CoAsS in #31
functional: the RPA on a reaction (on r2SCAN's orbitals)
reaction energy ΔE for decomposition releasing solid S in the random-phase approximation: 1.00 eV per S atom